First-principles data

Experiment gives Na3Sb (P63/mmc) a = 5.355, c = 9.496 Å (Na3As type). Within GGA-PBE, hexagonal Na3Sb is found to have a lattice parameter a of 5.372 Å and a lattice parameter c of 9.550 Å.